Relaxed structures from a DFT study of Ta on Sn's site in SnO2 (P42/mnm)

They can include metastable forms and reference structures, such as a clean host or a free molecule. Learned potentials proposed many of the starting structures, and made any amorphous part.

A periodic cell (O80Sn39Ta, charge +1), relaxed in HSE06:
120
Lattice="9.5091 -4.7546 -6.3757 -4.7546 -9.5091 6.3757 -9.5091 4.7546 -6.3757" pbc="T T T"
O 0.908 -0.906 -11.231
O 1.447 -3.283 -9.573
O -1.441 -1.447 -9.582
Sn 0 0 -9.554
O -3.282 1.444 -9.575
O -3.839 -5.688 -7.963
O -0.919 -3.833 -7.971
O 3.837 -3.832 -7.975
Sn -2.369 -2.378 -7.968
Sn 2.38 -2.377 -7.971
O -3.818 -0.924 -7.974
O 0.922 -0.921 -7.975
O -5.659 0.914 -7.971
O -3.34 -8.089 -6.376
O -1.467 -6.214 -6.376
O 3.299 -6.21 -6.376
Sn 0.005 -4.753 -6.376
Sn 4.747 -4.752 -6.376
Sn -4.756 -4.746 -6.376
O -3.293 -3.299 -6.376
O 1.459 -3.297 -6.376
O 6.206 -3.294 -6.376
O -6.205 -1.459 -6.376
O -1.448 -1.456 -6.376
Sn -4.741 -0.013 -6.376
Sn 0 0 -6.376
O -8.047 1.451 -6.376
O -3.295 1.453 -6.376
O -5.662 -8.603 -4.856
O -0.938 -8.589 -4.792
O 3.836 -8.587 -4.78
Sn -7.153 -7.111 -4.786
Sn -2.372 -7.121 -4.779
Sn 2.377 -7.131 -4.781
Sn 7.126 -7.142 -4.779
O -3.839 -5.688 -4.788
O 0.918 -5.676 -4.78
O 5.693 -5.674 -4.792
O -5.677 -3.835 -4.78
O -0.919 -3.833 -4.78
O 3.837 -3.832 -4.776
Sn -7.132 -2.377 -4.781
Sn -2.369 -2.378 -4.783
Sn 2.38 -2.377 -4.78
O -8.587 -0.919 -4.78
O -3.818 -0.924 -4.777
O 0.922 -0.921 -4.777
O -5.66 0.913 -4.78
Sn -7.111 2.357 -4.786
O -1.473 -10.953 -3.199
Sn -0.01 -9.499 -3.191
Sn 4.753 -9.51 -3.185
O -3.314 -8.062 -3.206
O 1.451 -8.05 -3.189
O 6.217 -8.055 -3.183
O -6.202 -6.225 -3.198
O -1.463 -6.208 -3.183
O 3.304 -6.213 -3.189
Sn -4.756 -4.756 -3.19
Sn 0.001 -4.753 -3.185
Sn 4.764 -4.764 -3.191
Sn -9.519 -4.744 -3.184
O -8.059 -3.296 -3.186
O -3.292 -3.3 -3.192
O 1.447 -3.283 -3.178
O -10.972 -1.453 -3.192
O -6.205 -1.458 -3.187
O -1.441 -1.447 -3.17
Sn -9.508 0.002 -3.19
Sn -4.745 -0.01 -3.184
Sn 0 0 -3.198
O -3.282 1.444 -3.176
Sn 2.356 -11.865 -1.59
O 0.905 -10.422 -1.595
O -5.677 -8.588 -1.599
O -0.937 -8.584 -1.599
O 3.832 -8.59 -1.596
Sn -7.135 -7.131 -1.595
Sn -2.386 -7.13 -1.593
Sn 2.377 -7.132 -1.594
O -8.592 -5.676 -1.6
O -3.836 -5.676 -1.595
O 0.922 -5.673 -1.596
O -10.447 -3.834 -1.584
O -5.673 -3.833 -1.595
O -0.916 -3.82 -1.587
Sn -11.881 -2.366 -1.597
Sn -7.132 -2.377 -1.594
Sn -2.383 -2.388 -1.597
Sn 2.398 -2.398 -1.59
O -8.591 -0.921 -1.595
O -3.816 -0.92 -1.584
O 0.908 -0.906 -1.52
O -1.46 -10.961 0
O 3.292 -10.959 0
Sn -0.014 -9.496 0
O -3.307 -8.052 0
O 1.45 -8.049 0
O -10.96 -6.215 0
O -6.213 -6.212 0
O -1.461 -6.209 0
Sn -9.502 -4.757 0
Sn -4.76 -4.756 0
Sn 0.001 -4.762 0
O -8.054 -3.299 0
O -3.288 -3.294 0
O -1.415 -1.419 0
Ta 0 0 0
O 0.905 -10.422 1.596
O -5.677 -8.588 1.599
O -0.937 -8.584 1.599
Sn -7.135 -7.131 1.596
Sn -2.386 -7.13 1.593
O -8.592 -5.677 1.6
O -3.836 -5.676 1.596
O -0.916 -3.821 1.587
O -1.473 -10.952 3.199
O -3.314 -8.062 3.206
O -6.202 -6.225 3.198
O -5.662 -8.603 4.856

A periodic cell (O80Sn39Ta, charge +1), relaxed in DD-r2SCAN (24.3% exact exchange):
120
Lattice="9.4416 -4.7208 -6.343 -4.7208 -9.4416 6.343 -9.4416 4.7208 -6.343" pbc="T T T"
O 0.904 -0.903 -11.169
O 1.436 -3.262 -9.524
O -1.43 -1.436 -9.532
Sn 0 0 -9.503
O -3.26 1.431 -9.525
O -3.81 -5.65 -7.922
O -0.914 -3.804 -7.93
O 3.808 -3.803 -7.934
Sn -2.352 -2.362 -7.927
Sn 2.364 -2.361 -7.93
O -3.789 -0.92 -7.933
O 0.918 -0.917 -7.933
O -5.621 0.909 -7.93
O -3.314 -8.031 -6.343
O -1.453 -6.167 -6.343
O 3.278 -6.164 -6.343
Sn -4.722 -4.713 -6.343
Sn 0.006 -4.719 -6.343
Sn 4.714 -4.719 -6.343
O -3.272 -3.279 -6.343
O 1.447 -3.276 -6.343
O 6.161 -3.274 -6.343
O -6.158 -1.448 -6.343
O -1.435 -1.445 -6.343
Sn -4.707 -0.013 -6.343
Sn 0 0 -6.343
O -7.992 1.44 -6.343
O -3.274 1.44 -6.343
O -5.625 -8.539 -4.826
O -0.933 -8.526 -4.767
O 3.807 -8.526 -4.756
Sn -7.101 -7.062 -4.761
Sn -2.353 -7.069 -4.753
Sn 2.361 -7.081 -4.757
Sn 7.074 -7.094 -4.753
O -3.809 -5.65 -4.763
O 0.914 -5.637 -4.755
O 5.654 -5.637 -4.767
O -5.639 -3.807 -4.756
O -0.914 -3.804 -4.755
O 3.808 -3.803 -4.751
Sn -7.081 -2.361 -4.756
Sn -2.352 -2.362 -4.758
Sn 2.364 -2.361 -4.756
O -8.523 -0.914 -4.755
O -3.789 -0.92 -4.752
O 0.918 -0.917 -4.753
O -5.621 0.909 -4.756
Sn -7.061 2.34 -4.761
O -1.46 -10.873 -3.182
Sn -0.009 -9.432 -3.174
Sn 4.719 -9.444 -3.169
O -3.291 -8.006 -3.189
O 1.439 -7.996 -3.172
O 6.171 -8.001 -3.166
O -6.156 -6.18 -3.181
O -1.45 -6.162 -3.166
O 3.283 -6.167 -3.172
Sn -9.451 -4.711 -3.168
Sn -4.722 -4.723 -3.174
Sn 0.002 -4.719 -3.169
Sn 4.73 -4.731 -3.174
O -8.003 -3.275 -3.17
O -3.271 -3.281 -3.176
O 1.436 -3.262 -3.162
O -10.891 -1.441 -3.176
O -6.159 -1.447 -3.17
O -1.43 -1.436 -3.154
Sn -9.44 0.002 -3.174
Sn -4.711 -0.01 -3.168
Sn 0 0 -3.183
O -3.26 1.431 -3.16
Sn 2.34 -11.783 -1.582
O 0.901 -10.351 -1.587
O -5.639 -8.525 -1.59
O -0.932 -8.522 -1.59
O 3.803 -8.528 -1.587
Sn -7.085 -7.081 -1.587
Sn -2.369 -7.08 -1.584
Sn 2.361 -7.081 -1.586
O -8.529 -5.639 -1.591
O -3.807 -5.638 -1.587
O 0.919 -5.635 -1.587
O -10.374 -3.805 -1.576
O -5.635 -3.805 -1.587
O -0.911 -3.792 -1.579
Sn -7.081 -2.361 -1.586
Sn -2.368 -2.373 -1.589
Sn 2.381 -2.38 -1.582
Sn -11.794 -2.348 -1.589
O -8.527 -0.917 -1.587
O -3.788 -0.916 -1.576
O 0.904 -0.903 -1.517
O -1.447 -10.882 0
O 3.272 -10.882 0
Sn -0.013 -9.429 0
O -3.285 -7.998 0
O 1.438 -7.995 0
O -10.882 -6.168 0
O -6.167 -6.166 0
O -1.449 -6.163 0
Sn -9.435 -4.724 0
Sn -4.726 -4.723 0
Sn 0.002 -4.729 0
O -7.998 -3.278 0
O -3.268 -3.275 0
O -1.406 -1.411 0
Ta 0 0 0
O 0.901 -10.351 1.588
O -5.639 -8.525 1.59
O -0.932 -8.522 1.59
Sn -7.085 -7.081 1.587
Sn -2.369 -7.08 1.585
O -8.529 -5.639 1.592
O -3.807 -5.638 1.588
O -0.911 -3.792 1.579
O -1.46 -10.873 3.183
O -3.291 -8.006 3.189
O -6.156 -6.18 3.181
O -5.625 -8.54 4.826
